Computed values

Within rev-vdW-DF2, Al(acac) adsorbed on Mo(111) (acac: acetylacetonate) is found to have a nearest-neighbour Al_ads–Mo_surf distance of 2.66 angstrom, a nearest-neighbour C_ads–Mo_surf distance of 2.19 angstrom, a nearest-neighbour O_ads–Mo_surf distance of 2.15 angstrom, a maximum C–C bond distance in the adsorbate of 1.52 angstrom, a maximum Al–O bond distance in the adsorbate of 1.88 angstrom and a maximum C–O bond distance in the adsorbate of 1.43 angstrom.